Ba2PtAu6Zn in C2/m by DFT (r2SCAN) -> principal component of the electric field gradient at the platinum site -20.0 ×10²¹ V/m², EFG asymmetry parameter η at the Pt site 0.79
RbAg2OsBr8 in P-1 by r²SCAN+rVV10 -> principal component of the electric field gradient at the osmium site 15.6 ×10²¹ V/m², EFG asymmetry parameter η at the Os site 0.09, modulus of the osmium nuclear quadrupole coupling e²Qq/h 325 MHz, highest nuclear quadrupole resonance frequency of osmium 163 MHz
LaPdPt2Ga2 in Cmmm by DFT (r2SCAN) -> principal component of the electric field gradient at the platinum site -5.54 ×10²¹ V/m², EFG asymmetry parameter η at the Pt site 0.12
MnRhAu2 in P4/mmm by DFT (r2SCAN) -> principal component of the electric field gradient at the gold site 11.9 ×10²¹ V/m², EFG asymmetry parameter η at the Au site 0.16, modulus of the gold nuclear quadrupole coupling e²Qq/h 157 MHz, highest nuclear quadrupole resonance frequency of gold 79.0 MHz
SmIr2B2 in Fddd by DFT (r2SCAN) -> principal component of the electric field gradient at the iridium site 22.4 ×10²¹ V/m², EFG asymmetry parameter η at the Ir site 0.29, modulus of the iridium nuclear quadrupole coupling e²Qq/h 442 MHz, highest nuclear quadrupole resonance frequency of iridium 224 MHz
Pd14AuSn in Amm2 by DFT (r2SCAN) -> principal component of the electric field gradient at the gold site 12.0 ×10²¹ V/m², EFG asymmetry parameter η at the Au site 0.29, modulus of the gold nuclear quadrupole coupling e²Qq/h 159 MHz, highest nuclear quadrupole resonance frequency of gold 80.4 MHz
Ca3CoIrO6 in C2/c by r²SCAN+U -> principal component of the electric field gradient at the iridium site -29.3 ×10²¹ V/m², EFG asymmetry parameter η at the Ir site 0.66
ZrPdPtAu in I-4m2 by DFT (r2SCAN) -> principal component of the electric field gradient at the gold site -19.4 ×10²¹ V/m², EFG asymmetry parameter η at the Au site 0.00, modulus of the gold nuclear quadrupole coupling e²Qq/h 256 MHz, highest nuclear quadrupole resonance frequency of gold 128 MHz